DFT results

Within r2SCAN meta-GGA, monoclinic Ac2NTeI (C2/m) is found to have a ΔE_f of -1.80 eV atom⁻¹.

Within r2SCAN meta-GGA, W2ZnSi3 (P4mm) is found to have a ΔE_f of -0.03 eV atom⁻¹.

Within MACE-MPA-0 (machine-learned potential), hexagonal SnCu2Zr (P63/mmc) is found to have a ΔE_f of -0.26 eV atom⁻¹.

trigonal Ir2PdSi2 (P-3m1) was studied in r²SCAN+rVV10, where its ΔE_f equals -0.57 eV atom⁻¹.

BaZn (P4/mmm) was studied in MS2, where its ΔE_f equals -0.08 eV atom⁻¹.

Within RPA@r²SCAN, cubic IrCaLiH6 (F-43m) is found to have a ΔE_f of -0.55 eV atom⁻¹.

tetragonal Nb2HfN (P4/nmm) was studied in r²SCAN+SOC, where its ΔE_f equals -0.90 eV atom⁻¹.

Within PET-OMAD-S (machine-learned potential), trigonal V2LiNaS4 (P-3m1) is found to have a ΔE_f of -1.21 eV atom⁻¹.